Simulation summary

VP2O7 in P-1 by GGA-PBE → magnetic moment per atom 0.00 μB/atom
CsTaF6 in Fm-3m by r²SCAN → cell volume per atom 29.9 Å^3/atom
Cu2ZnTiS4 in I-4 by r2SCANh → cell volume per atom 18.9 Å^3/atom
Ti5Fe4Al7 in P4mm by GGA-PBE → site magnetic moment (max.) 0.26 Bohr magnetons, μ0M 0.02 T, magnitude of the spin polarisation P at the Fermi energy 1 %, energy by which FM order is favored over the best competing order -0.3 meV per magnetic atom
WCl6 in Cm by an optimally tuned hybrid (PBE-based, with a spin-orbit correction) → calculated band gap indirectness (E_dir − Eg) from the optimally tuned hybrid 0.12 eV
MgMn4Te5 in P4/nmm by r²SCAN → magnetic moment per atom 0.00 μB/atom
P4ON6 in R3m by the learned potential PET-MAD, at its own relaxed structure and not DFT's → average atomic volume calculated with a machine-learning force field (MLFF) 9.26 Å^3/atom, energy with respect to competing phases using a machine-learning interatomic potential 391 meV atom⁻¹
double perovskite Ca2FeWO6 in P21/c by r2SCAN+U → calculated energy gap 1.78 eV
RbPt2Sb2 in I4/mmm by r2SCAN+rVV10 → heat of formation -0.44 eV/atom
GaNbO4 in P-421m by G0W0 from r2SCAN → lowest direct r2SCAN+G0W0 bandgap 3.64 eV, difference between the direct and fundamental band gaps (G0W0 from r2SCAN) 0.00 eV
CrTiO3 in R32 by r2SCAN+rVV10 → magnetic moment per atom 0.40 μB/atom
NaPbF3 in R3c by r²SCAN → valence-band-edge weight projected onto lead s orbitals 32 %
BaOsH8 in I-4m2 by r²SCAN → cell volume per atom 10.6 Å^3/atom
RbZnUTe3 in Cmcm by r²SCAN → calculated energy gap 0.45 eV
Hg2O in P-1 by HSE → calculated direct band gap 1.75 eV
Ba2FeReO6 in I4/mmm by r2SCAN+U → mass density 7.59 g/cc, ΔE vs. competing phases -58 meV atom⁻¹, density of states at the Fermi energy 0.28 per eV per atom
Nb4Os2B3 in Pmma by r²SCAN → cell volume per atom 12.8 Å^3/atom
CsSc2AsS2 in P-3m1 by r²SCAN → magnetic moment per atom 0.00 μB/atom
Cu3ICl2 in I-4m2 by HSE → calculated direct band gap 2.37 eV
Na2HgO2 in Fddd by r2SCANh → calculated direct band gap 3.84 eV, mass density 5.84 g/cc, ΔE vs. competing phases 57 meV atom⁻¹
Mg2NiSn in F-43m by GGA-PBE → heat of formation -0.05 eV/atom
K3Mn3Br4Cl8 in P-1 by GGA-PBE → heat of formation -1.25 eV/atom
NaReF6 in Fm-3m by r²SCAN → cell volume per atom 18.0 Å^3/atom
KRhSb in P4/nmm by r²SCAN → cell volume per atom 31.9 Å^3/atom